Computed values

V$_3$SBr$_6$Cl (Cm, no. 8) by r2SCAN+U+rVV10 => theoretical layer band gap 1.09 eV